Computed values

A C atom (in C8H24MoN4; bonded to 3 H and N; one of 8 alike) of reacted Mo(NMe2)4 (inserted into a surface Si-O bond) on amorphous SiO2 with 4.1 F atoms/nm² (surface coverage 0.69 nm⁻²) was studied in r2SCAN on r2SCAN+rVV10 geometries (remark: one small patch, and a learned potential made the glass; the surface is metastable, as it has a lower form; other products may be lower), where its Bader charge of C (ground state) equals 0.39 e, its Bader charge of C (with the core hole, counting its charge) equals -0.73 e, its adsorbate's gain of Bader electrons with the core hole (which overstates the charge transfer) equals 0.09 and its range of the initial-state C 1s shifts over the like atoms (highest less lowest) equals 0.96 eV.
A C atom (bonded to O and W; one of 6 alike) of intact adsorbed W(CO)6 on clean anatase-TiO2(101) slab (surface coverage 0.86 nm⁻²) was studied in r2SCAN on r2SCAN+rVV10 geometries, where its Bader charge of C (ground state) equals 0.89 e, its Bader charge of C (with the core hole, counting its charge) equals 0.35 e, its adsorbate's gain of Bader electrons with the core hole (which overstates the charge transfer) equals 0.08 and its range of the initial-state C 1s shifts over the like atoms (highest less lowest) equals 0.15 eV.
Within r2SCAN on r2SCAN+rVV10 geometries, a C atom (in C5HF6O2; bonded to 3 F and C; C-F 1.32 to 1.41 Å, C-C 1.56 Å) of reacted hexafluoroacetylacetone (enol) (split into C5HF6O2 (on Hf and O) and H (on O)) on HfO2(001) (monoclinic, clean surface) (surface coverage 0.95 nm⁻²) (remark: the surface is metastable, as it has a lower form; other products may be lower) is found to have a Bader charge of C (ground state) of 1.81 e.
A C atom (bonded to 3 H and N; C-N 1.45 Å) of intact adsorbed Zr(NMe2)4 on hydroxylated monoclinic ZrO2(-111) surface (4.5 bridging OH/nm²) (surface coverage 0.75 nm⁻²) was studied in r2SCAN on r2SCAN+rVV10 geometries (remark: a bond of the surface opens), where its Bader charge of C (ground state) equals 0.36 e, its Bader charge of C (with the core hole, counting its charge) equals -0.74 e and its adsorbate's gain of Bader electrons with the core hole (which overstates the charge transfer) equals 0.18.
A C atom (in a molecule with no bond to the surface; bonded to 2 F and 2 C; one of 4 alike) of intact adsorbed octafluorocyclobutane on amorphous Al2O3 with 7.2 OH per nm² (coverage 0.90 per nm²) was studied in r2SCAN on r2SCAN+rVV10 geometries (remark: one small patch, and a learned potential made the glass; the surface is metastable, as it has a lower form; a bond of the surface opens), where its Bader charge of C (ground state) equals 1.27 e, its Bader charge of C (with the core hole, counting its charge) equals 0.39 e, its adsorbate's gain of Bader electrons with the core hole (which overstates the charge transfer) equals 0.04 and its range of the initial-state C 1s shifts over the like atoms (highest less lowest) equals 0.10 eV.
A C atom (in a molecule with no bond to the surface; bonded to H and 2 C; one of 5 alike) of intact adsorbed PhSH on Ru(0001)-(1×1)-H with H in all fcc hollows (surface coverage 0.99 nm⁻²) was studied in r2SCAN on r2SCAN+rVV10 geometries (remark: a charge-transfer final state, so the main line may lie higher), where its Bader charge of C (with the core hole, counting its charge) equals -1.25 e and its adsorbate's gain of Bader electrons with the core hole (which overstates the charge transfer) equals 0.51.
Be on Si's site next to interstitial O in 4H-SiC (P63mc) (4H polytype, charge -2, on the Si site with 4 C at 1.89 to 1.90 Å) was studied in r2SCAN, where its Bader charge of C (one atom 1.9 Å from the defect's centre) equals -2.72 e, its Bader charge of C (one atom 2.0 Å from the defect's centre) equals -1.56 e, its Bader charge of C (mean over 2 atoms 2.2 Å from the defect's centre) equals -2.75 e, its Bader charge of Si (one atom 2.6 Å from the defect's centre) equals 2.82 e, its Bader charge of Si (mean over 2 atoms 2.8 Å from the defect's centre) equals 2.72 e and its Bader charge of Si (mean over 2 atoms 3.0 Å from the defect's centre) equals 2.75 e.